{"compound": "InAs/In0.25Al0.625Ga0.125As0.4375Sb0.5625 heterojunction, strained to InP (001)", "method": "HSE06+SOC", "CBO (In0.25Al0.625Ga0.125As0.4375Sb0.5625 − InAs) [eV]": 1.18, "VBO (InAs − In0.25Al0.625Ga0.125As0.4375Sb0.5625) [eV]": -0.166, "computed energy gap of InAs [eV]": 0.319, "computed energy gap of In0.25Al0.625Ga0.125As0.4375Sb0.5625 [eV]": 1.33}